{"formula": "Pt5PbSi", "sg": "P4/mmm", "case": "(001) surface", "xc": "RPBE", "remark": "on the Pt side of (001), next to Pt", "E_TS for O₂ dissociation in RPBE [eV]": -0.05, "dissociative chemisorption energy of O₂ with fragments on neighbouring sites at the RPBE level [eV]": -0.68}
{"formula": "cubic platinum zinc germanide PtZnGe(111) slab", "sg": "F4̄3m", "xc": "RPBE", "remark": "on the Ge side of (111), next to Ge, at a higher saddle than the lowest, with the bond at 1.45 Å", "E_TS for O₂ dissociation in RPBE [eV]": -0.26}